DFT results

The etch step (*Ge)GeCl3 → *GeCl + GeCl2(g) (GeCl2 leaving; once the site has reacted with 2 HCl) on H-Ge(100) surface (2×1, 1 H on each dimer atom) (periodic slab with a lateral area of 1.28 nm²) was studied in r²SCAN+rVV10 (remark: may include the relief of strain in an etched pit), where its newly formed Ge–Cl bond distance in the product state equals 2.24 angstrom.